First-principles data

Calculations on a sheet of VSeTe (+3% uniaxial strain along a shortest lattice vector, other dimensions held) with PBEsol yield an EA of 5.17 eV.

With HSEsol, we obtain for a freestanding sheet of indium monosulfide (InS) (in the InSe lattice) an EA of 4.64 eV.

With HSE06, we obtain for a freestanding sheet of InAl2GaSe6 (biaxial in-plane strain ε = +3.6%) (remark: doubtful) an EA of 5.32 eV.

Calculations on a freestanding sheet of WMoS4 with HSE06 yield an EA of 4.01 eV.

Calculations on a sheet of ZrNBr with HSE06@PBE yield an EA of 4.01 eV.

With r2SCAN, we obtain for a freestanding sheet of BiInSe3 an EA of 5.85 eV.

With PW91, we obtain for a sheet of KI an EA of 1.85 eV.

Calculations on a freestanding sheet of WMoSe4 (biaxial in-plane strain ε = +1%) with PW91 yield an EA of 3.93 eV.

Calculations on a freestanding sheet of SnPtS4 (biaxial in-plane strain ε = +3.6%) with HSE06@PBE yield an EA of 4.64 eV.

Calculations on a sheet of CaH4ZnO4 with rev-vdW-DF2 yield an EA of 1.01 eV.

Calculations on a freestanding sheet of HfZrSe4 (uniaxial strain of -1.5% parallel to the shortest primitive vector) with HSE06 yield an EA of 4.93 eV.

With LDA, we obtain for a freestanding sheet of GeSSe (biaxial in-plane strain ε = +3%) (remark: doubtful) an EA of 6.17 eV.

With LDA, we obtain for a freestanding sheet of boron nitride (BN) (biaxial in-plane strain ε = +0.75%) an EA of 1.79 eV.

With HSE06@PBE, we obtain for a freestanding sheet of germanium monosulfide (GeS) (biaxial in-plane strain ε = -2%) an EA of 3.16 eV.

With PW91, we obtain for a freestanding sheet of hafnium disulfide (HfS2) an EA of 5.16 eV.

With PBE, we obtain for a freestanding sheet of AlBAs2 an EA of 3.82 eV.